Calculated properties

DFT-r2SCAN predicts that Al4PN3 [P-43m] has a formation energy of -1.10 eV per atom.
DFT-PBEsol predicts that HgMg5S4Te2 [No. 146] has an elastic constant C13 of 33.33 GPa, an elastic constant C33 of 64.45 GPa, an elastic constant C44 of 13.16 GPa, a Poisson's ratio (Hill average) of 0.359, a longitudinal speed of sound in a polycrystal of 4.162 km/s and a transverse speed of sound in a polycrystal of 1.952 km/s.